Simulation summary

r2SCAN+rVV10 run on ordered AlP0.6As0.4 (#160), Sn(As) (site 1 of 2), on 1 of 6 sublattice sites (remark: doubtful: the moment doesn't fit the electron count, so bands are partly filled on this k-mesh) finished: net spin moment of the cell = 0.555 μB, largest spin moment on one atom = 0.186 μB
DFT (PBE) run on Ti3VO8 (Pm), neutral O vacancy (site 6 of 8), 24-atom cell finished: net spin moment of the cell = 4 μB, largest spin moment on one atom = 1.183 μB
DFT (r2SCAN) run on Cd5HgS3Te3 (#156), Bi(Te) (site 2 of 3), 11.1% Bi-doped (remark: doubtful: the moment doesn't fit the electron count, so bands are partly filled on this k-mesh) finished: net spin moment of the cell = 0.743 μB, largest spin moment on one atom = 0.198 μB
r2SCAN+rVV10 run on LiBiO3 (R-3), neutral Bi vacancy, 40-atom cell finished: net spin moment of the cell = 5 μB, largest spin moment on one atom = 0.751 μB
PBE+D3(BJ) run on silicon diselenide (SiSe2) (#72), Cl(Se), 4.17% Cl-doped (remark: doubtful: the cell may not be fully relaxed) finished: net spin moment of the cell = 0.330 μB, largest spin moment on one atom = 0.042 μB
DFT (PBE) run on Ga2CS (P3m1), neutral Ga vacancy (4-fold site), under +2% of biaxial strain in the (0001) plane (on the ordered crystal's own axes), 36-atom cell (remark: doubtful: the moment doesn't fit the electron count, so bands are partly filled on this k-mesh) finished: net spin moment of the cell = 2 μB, largest spin moment on one atom = 0.319 μB
DFT (PBEsol) run on ordered Ge0.25Si0.75 (#156), In(Si) (site 8 of 12), on 1 of 48 sublattice sites (remark: doubtful: the moment doesn't fit the electron count, so bands are partly filled on this k-mesh) finished: net spin moment of the cell = 0.543 μB, largest spin moment on one atom = 0.035 μB
DFT (r2SCAN) run on ZnAl6SiN8 (Pm), neutral Zn-on-N antisite (site 5 of 6), 32-atom cell finished: net spin moment of the cell = 1 μB, largest spin moment on one atom = 0.070 μB
DFT (PBEsol) run on InFe3O6 (#146), neutral V(Fe) (site 2 of 3), 40 atoms/cell finished: net spin moment of the cell = 22 μB, largest spin moment on one atom = 3.754 μB
rev-vdW-DF2 run on ordered MoSe0.5Te1.5 (#156), neutral V(Te) (site 2 of 3), 24 atoms/cell (remark: doubtful) finished: net spin moment of the cell = 0.121 μB, largest spin moment on one atom = 0.039 μB
DFT (PBE) run on MgZn5O6 (#8), neutral V(Zn) (site 5 of 5), 36 atoms/cell finished: net spin moment of the cell = 1.973 μB, largest spin moment on one atom = 0.250 μB
DFT (PBE) run on Cs2SnBr3I3 (#42), S(I) (site 2 of 2), 16.7% S-doped finished: net spin moment of the cell = 1 μB, largest spin moment on one atom = 0.341 μB
DFT (PBE) run on Ba2HfS4 (I4/mmm), La substituting for Ba, 10% La (remark: doubtful) finished: net spin moment of the cell = 0.084 μB, largest spin moment on one atom = 0.009 μB
r2SCAN+rVV10 run on Bi2Sb2SeTe5, neutral Te-on-Bi antisite in a sheet, 20-atom cell (remark: doubtful: the moment doesn't fit the electron count, so bands are partly filled on this k-mesh) finished: net spin moment of the cell = 0.555 μB, largest spin moment on one atom = 0.166 μB
DFT (PBE) run on ordered Cd0.125Zn0.875S (#156), Ag(Cd), on 1 of 4 sublattice sites (remark: doubtful: the moment doesn't fit the electron count, so bands are partly filled on this k-mesh) finished: net spin moment of the cell = 0.556 μB, largest spin moment on one atom = 0.095 μB
rVV10 run on GeSb2Se2Te2, Bi(Te) (site 1 of 2) in a sheet, on 1 of 8 sublattice sites (remark: doubtful: the moment doesn't fit the electron count, so bands are partly filled on this k-mesh) finished: net spin moment of the cell = 0.521 μB, largest spin moment on one atom = 0.061 μB
PBE+D3(BJ) run on Hf3S4Se2 (P-3m1), As substituting for Se, 1 in 8 (remark: doubtful: the moment doesn't fit the electron count, so bands are partly filled on this k-mesh) finished: net spin moment of the cell = 0.542 μB, largest spin moment on one atom = 0.127 μB
DFT-LDA run on ordered PbCl0.5I1.5 (#156), neutral V(I) (site 4 of 6), 36 atoms/cell (remark: doubtful: the moment doesn't fit the electron count, so bands are partly filled on this k-mesh) finished: net spin moment of the cell = 0.556 μB, largest spin moment on one atom = 0.081 μB
PBE+D3 run on K4BePAs (#160), neutral P(Be), 28 atoms/cell (remark: doubtful) finished: net spin moment of the cell = 1 μB
DFT (PBEsol) run on Mg2GeSiO6 (R3), neutral Mg vacancy (site 2 of 2), 40-atom cell finished: net spin moment of the cell = 2 μB, largest spin moment on one atom = 0.241 μB
r2SCAN+rVV10 run on sodium chromate (Na2CrO4) (#63), Ca(Na) (4-fold site), on 1 of 12 sublattice sites finished: net spin moment of the cell = 1 μB, largest spin moment on one atom = 0.565 μB
DFT (PBEsol) run on NaH (Fm-3m), neutral H vacancy, 32-atom cell finished: net spin moment of the cell = 1 μB, largest spin moment on one atom = 0.016 μB
revPBE run on ScGa2AlO6 (#146), neutral V(Ga) (site 1 of 2), 40 atoms/cell finished: net spin moment of the cell = 3 μB, largest spin moment on one atom = 0.418 μB
BLYP run on CaCrF4 (#140), neutral V(Cr), 24 atoms/cell finished: net spin moment of the cell = 10 μB, largest spin moment on one atom = 2.962 μB
DFT (PBEsol) run on ScInSi2O7 (#5), neutral V(Si), 33 atoms/cell finished: net spin moment of the cell = 4 μB, largest spin moment on one atom = 0.730 μB
DFT (PBE) run on zinc-blende InP (F-43m), neutral In vacancy, 32-atom cell (remark: doubtful: the moment doesn't fit the electron count, so bands are partly filled on this k-mesh) finished: net spin moment of the cell = 1.888 μB, largest spin moment on one atom = 0.154 μB
DFT (PBEsol) run on InGa2Al3As2P4 (#1), neutral V(Al) (site 3 of 3), 36 atoms/cell (remark: doubtful) finished: net spin moment of the cell = 0.181 μB, largest spin moment on one atom = 0.027 μB
DFT-LDA run on Ag3AsS3 (R3c), Si substituting for As, 1 in 4 (remark: doubtful: the moment doesn't fit the electron count, so bands are partly filled on this k-mesh) finished: net spin moment of the cell = 0.849 μB, largest spin moment on one atom = 0.233 μB
DFT-LDA run on FeSbO4 (Cmmm), Cl substituting for O (next to 1 Fe and 2 Sb), 1 in 16 (remark: doubtful) finished: net spin moment of the cell = 0.034 μB, largest spin moment on one atom = 3.645 μB
DFT (r2SCAN) run on barium hafnium sulfide (BaHfS3) (#140), neutral V(Hf), 30 atoms/cell (remark: doubtful: the moment doesn't fit the electron count, so bands are partly filled on this k-mesh) finished: net spin moment of the cell = 1.825 μB, largest spin moment on one atom = 0.133 μB
PW91 run on ordered Ge0.2Si0.8 (#8), Mg(Si) (site 1 of 8), on 1 of 24 sublattice sites (remark: doubtful: the moment doesn't fit the electron count, so bands are partly filled on this k-mesh) finished: net spin moment of the cell = 0.873 μB, largest spin moment on one atom = 0.055 μB
DFT (PBE) run on wurtzite ZnSe (P63mc), In substituting for Zn, 1 in 18 (remark: doubtful) finished: net spin moment of the cell = 0.325 μB, largest spin moment on one atom = 0.133 μB